Computed values

Crystal; Symmetry; System; Theory; Remark; Result
Ti2NbTaCo4Si4; Pmm2; -; PET-OMat-S (machine-learned potential); -; incompressibility 173 GPa
Cs2TcF6; P-3m1; (11-20) surface, 9.3 Å film; r2SCAN; -; specific surface energy 0.3 J m-2
LiFeSn2O6; C2/c; -; LDA+U; not the ground state; calculated band-gap energy 1.7 eV
Rb2HgO2; I4/mmm; -; HSE12s+SOC; -; calculated band-gap energy 3.6 eV
Ti5CrN6; C2/m; -; BLYP; not the ground state; "N(E) within ~0.4 eV of EF 0.479 states/eV per atom; spin polarization near the Fermi level 11.54 %; largest atomic spin magnetic moment 2.053 μ_B"
In5Al2Sb7; P1; neutral vacancy on the indium sublattice (site 1 of 3), 28 atoms per supercell; r2SCAN; -; "average outward displacement of the defect's nearest neighbors -0.352 Å; max. displacement of host atoms 0.451 Å"
Co2Cu5; I4/mmm; (110) slab, 8.8 Å thick film; r2SCAN; -; magnetic moment 0.5 μB/atom
Ti2Mo3; R-3m; -; LDA; -; calculated band-gap energy 0.0 eV
Pd2Te3; R-3m; (11-20) slab, 8.1 Å thick film; PBEsol; -; specific surface energy 0.7 J m-2
Sc6Se5; C2/m; (110) slab, 10.8 Å thick film; r2SCAN; -; N(E) within ~0.2 eV of EF 0.693 states/eV per atom
TiMo6Co; C2/m; neutral vacancy on the molybdenum sublattice (next to 3 Co, 10 Mo and 1 Ti), pure-element reservoirs, 24-atom supercell; PBEsol; -; formation energy 2.5 eV
MgCdTaPd9; I4/mmm; -; MACE-MPA-0 (machine-learned potential); -; "polycrystalline transverse sound velocity 2.305 km/s; Debye temperature derived from elastic moduli 305.0 K"
PtPd2Ag3; P-3m1; -; HSE06; -; "single-crystal elastic constant C44 37.94 GPa; Poisson's ratio (Hill) 0.358"
V2SiN2S2; P-6m2; (11-20) slab, 4.5 Å thick film; r2SCAN; -; specific surface energy 1.6 J m-2
Y2Sc4Sn3O2; I4/mmm; (101) slab, 8.5 Å thick film; HSE06; -; valence band maximum below the vacuum level 2.9 eV
Pt4Cu5Ge; P-1; (100) surface, 8.5 Å film; LDA; -; N(E) within ~0.2 eV of EF 0.396 states/eV per atom